{"formula": "BeZn2S3", "sg": "Imm2", "xc": "PET-OMAD-S+D3(BJ) (machine-learned potential)", "remark": "without LO-TO splitting", "ω_max(Γ) [1/cm]": 569}
{"formula": "Sc3O", "sg": "R-3c", "xc": "MACE-MPA-0 (machine-learned potential)", "remark": "without LO-TO splitting", "ω_max(Γ) [1/cm]": 363}